Computed values

* As2Te3 (C2/m, no. 12), +1.6% uniaxial strain along [100]: r2SCAN+rVV10 lowest optical phonon frequency at Γ (imaginary shown as negative) 37.83 cm^-1
* Nb-Mo compound NbMo3 (Pm-3m, no. 221): PBEsol lowest optical phonon frequency at Γ (imaginary shown as negative) 118.8 cm^-1
* ordered AuCl0.5Br0.5 (I41md, no. 109): SevenNet-0+D3(BJ) (machine-learned potential) lowest optical phonon frequency at Γ (imaginary shown as negative) 27.59 cm^-1
* ordered In0.5Ga0.5S (P-6m2, no. 187), +3% biaxial strain in the (0001) plane: PBE+D3(BJ) (remark: doubtful) lowest optical phonon frequency at Γ (imaginary shown as negative) 27.07 cm^-1
* Al3NPAs (P3m1, no. 156): LDA lowest optical phonon frequency at Γ (imaginary shown as negative) 78.17 cm^-1
* HfSSe, two-dimensional crystal, +2.4% biaxial strain in its plane: PBE lowest optical phonon frequency at Γ (imaginary shown as negative) 102.2 cm^-1
* ordered Ge0.5Sn0.25Si0.25O2 (Immm, no. 71): rigid-ion Morse (force field) lowest optical phonon frequency at Γ (imaginary shown as negative) -165.3 cm^-1
* Al3P2As (P3m1, no. 156): LDA lowest optical phonon frequency at Γ (imaginary shown as negative) 78.23 cm^-1
* anatase (TiO2), +2.4% uniaxial strain along [001], other dimensions held: Buckingham (force field) lowest optical phonon frequency at Γ (imaginary shown as negative) 221.7 cm^-1
* ordered Cd0.5Zn0.5S (P3m1, no. 156), on the lattice of CdZnSe2: PBEsol lowest optical phonon frequency at Γ (imaginary shown as negative) 61.79 cm^-1
* hafnium vanadium aluminum carbide Hf3V3Al6C10 (P-3m1, no. 164): SevenNet-l3i5 (machine-learned potential) lowest optical phonon frequency at Γ (imaginary shown as negative) 39.74 cm^-1
* NiSbTe4 (P2/m, no. 10): PET-OMat-S (machine-learned potential) lowest optical phonon frequency at Γ (imaginary shown as negative) 30.43 cm^-1
* Sc2O2S (I4/mmm, no. 139): RPBE lowest optical phonon frequency at Γ (imaginary shown as negative) -102.5 cm^-1
* In2AlAs3 (I-4m2): PBEsol lowest optical phonon frequency at Γ (imaginary shown as negative) 44.15 cm^-1
* Ru-Ir-Cu-Ag compound RuIrCuAg (P4mm, no. 99): SevenNet-l3i5 (machine-learned potential) lowest optical phonon frequency at Γ (imaginary shown as negative) 77.22 cm^-1
* ordered GaTe0.5Se0.5 (P63mc, no. 186): rev-vdW-DF2 lowest optical phonon frequency at Γ (imaginary shown as negative) 20.88 cm^-1